| crystal | space group | system | method | remark | conduction band minimum below the vacuum level [eV] | measured |
|---|---|---|---|---|---|---|
| Cs2Cd2OSe2 | C2/m | (010) surface, 8.7 Å film | HISS+SOC | - | 2.3 | - |
| tetragonal NbTl2CsTe4(001) | I-42m, no. 121 | 9.0 Å film | r2SCAN+D3(BJ) | - | 3.5 | - |
| monoclinic Bi2Ba2S5(110) | C2/m, no. 12 | 9.7 Å film | r2SCAN+SOC | - | 2.6 | - |
| orthorhombic HfInAgS3(110) | Cmcm, no. 63 | 3.5 Å film | BLYP | - | 4.3 | - |
| zinc-blende CuI(110) | - | 8.4 Å film | DFT-r2SCAN | - | 2.7 | CuI (F-43m): electron affinity 3 eV |
| In2GaAs3 | Cmc21 | (100) surface, 4.1 Å film | r2SCAN+D3(BJ) | - | 3.4 | - |
| orthorhombic ZnMg2SSe2(100) | Cmc2_1, no. 36 | 6.2 Å film | DFT-r2SCAN | - | 2.9 | - |
| tetragonal SnSrRb2Te4(001) | I-42m, no. 121 | 11.9 Å film | DFT-r2SCAN | - | 4.0 | - |
| Rb2YScS4 | P-3m1 | (11-20) surface, 5.9 Å film | HISS | - | 1.8 | - |
| Sr2HgAsSb | Cmc21 | (100) surface, 4.6 Å film | DFT-HSE06 | - | 2.9 | - |
| tetragonal Sc2KRbAs2O(100) | I4mm, no. 107 | 8.7 Å film | HSE12s | - | 1.6 | - |
| monoclinic BiMnCuSe3(010) | P2_1/m, no. 11 | 5.9 Å film | DFT-HSE06 | not the ground state | 4.3 | - |